Calculated properties

Calculations on a (201)-oriented surface of orthorhombic YNiIr<sub>2</sub>B<sub>2</sub> in Cmmm, orthorhombic (spin-paired calculation) with r²SCAN yield a surface energy of 2.0 J/m².

With PBE, we obtain for the (100) surface of LuRh3B in Pm-3m a surface energy of 2.1 J/m².

With r²SCAN+rVV10, we obtain for a (100)-oriented surface of orthorhombic LaIrSb in Pnma, orthorhombic a surface energy of 1.2 J/m².

Calculations on a (001)-oriented surface of B33 ZrAl with r²SCAN yield a surface energy of 1.8 J/m².

Calculations on a (110)-oriented surface of cubic LaPd<sub>3</sub>S<sub>4</sub> in Pm-3n, cubic with r²SCAN+rVV10 yield a surface energy of 1.1 J/m².

With r²SCAN+rVV10, we obtain for a (001)-oriented surface of tetragonal KRh<sub>2</sub>P<sub>2</sub> in I4/mmm, tetragonal a surface energy of 0.5 J/m².

Calculations on a (010)-oriented surface of monoclinic Cs<sub>2</sub>BeO<sub>2</sub> in P2<sub>1</sub>/c, monoclinic with r²SCAN+rVV10 yield a surface energy of 0.3 J/m².

Calculations on a (0001)-oriented surface of hexagonal AcPdP in P-6m2, hexagonal with r²SCAN yield a surface energy of 1.4 J/m².

Calculations on the (10-11) surface of Na2SnCl6 in P-31m with r²SCAN+rVV10 yield a surface energy of 0.2 J/m².

With r²SCAN, we obtain for a (211)-oriented surface of orthorhombic BaLaNi<sub>2</sub>C<sub>4</sub> in Amm2, orthorhombic (spin-paired calculation) a surface energy of 1.0 J/m².

Calculations on a (310)-oriented surface of cubic Y<sub>3</sub>PbC in Pm-3m, cubic with r²SCAN+rVV10 yield a surface energy of 1.4 J/m².

With PBE, we obtain for a (0001)-oriented surface of hexagonal Y<sub>5</sub>Pb<sub>3</sub> in P6<sub>3</sub>/mcm, hexagonal (alt. termination) a surface energy of 1.0 J/m².

With r²SCAN, we obtain for a (102)-oriented surface of orthorhombic IrPtSi in Pnma, orthorhombic a surface energy of 2.4 J/m².

With r²SCAN+rVV10, we obtain for the (0001) surface of Ba2MgB6O12 in R-3 a surface energy of 0.7 J/m².

With r²SCAN, we obtain for a (011)-oriented surface of orthorhombic MgCoGa<sub>2</sub> in Pnma, orthorhombic (spin-paired calculation) a surface energy of 1.2 J/m².

With r²SCAN, we obtain for a (210)-oriented surface of Cr3Si-type Mo<sub>3</sub>Al a surface energy of 3.0 J/m².